We ran SevenNet-0+D3(BJ) (machine-learned potential) on rhombohedral ScInAl2O6 (R3, #146) and found that its volume is 10.1 Å³/atom.
When the P_Se defect (site 5 of 5) in trigonal Cd4Hg2SSe5 (P3m1, #156) (1 in every 15 substituted) is calculated with PW91, the theoretical occupied-unoccupied gap is 0.000 eV.
When tetragonal Ca4AsSbO (I4mm, #107) is calculated with HSE, the theoretical minimum vertical band gap is 2.081 eV.
When hexagonal InAlTe2 (P-6m2, #187) is calculated with rev-vdW-DF2, the hole conductivity effective mass (directional harmonic mean) is 0.213 m0, the Hill-averaged shear modulus G_H is 13.59 GPa, the Young's modulus E in the Hill approximation is 33.99 GPa, the second-order elastic constant C11 is 58.17 GPa, the second-order elastic constant C12 is 17.53 GPa and the second-order elastic constant C13 is 8.96 GPa.
When orthorhombic KNaTaNbO6 (Pmm2, #25) is calculated with r²SCAN (remark: doubtful: it includes the strain energy of another functional's geometry), the energy of mixing ΔE_mix (reference states: K2TaNbO6 and Na2TaNbO6, both in space group P4mm) is 2.015 meV/atom.
We ran optB88-vdW on trigonal InAl3N3As (P3m1, #156) ((0001) biaxial strain ε_∥ = +3%, ordered-cell indexing) and found that its density of states N(E) averaged over approximately E_F ± 0.4 eV is 0.091 states/eV per atom.
When the beta-Co (001) surface (film 10.4 angstroms in thickness) is calculated with EAM (force field), the surface formation energy is 2.45 J/m². In the lab, Co (Fm-3m) shows a mean surface energy of 2.282 J/m² (high temperature, near melting point).
We ran GGA-PBEsol on the monoclinic InGaAlN3 (010) surface (Cm, #8) (film 9.8 angstroms in thickness) and found that its surface formation energy is 1.74 J/m².